Computed values

Formula & System & Method & Remark & Mean absolute ⁷¹Ga quadrupolar coupling constant C_Q over all sites [MHz] & Average absolute ⁷¹Ga NQCC (C_Q) across the 10 sites bonded to 4 O atoms [MHz] & Average absolute ⁷¹Ga NQCC (C_Q) across the 4 sites bonded to 5 O atoms [MHz] \\
\hline
amorphous 2:1:2 indium-gallium-zinc oxide & 14 Ga atoms, sample 3, generated by quenching, no defect introduced & LAK on r2SCAN geometries & such values missed their lab check; a learned potential made the glass & 16.0 & 17.7 & 11.6 \\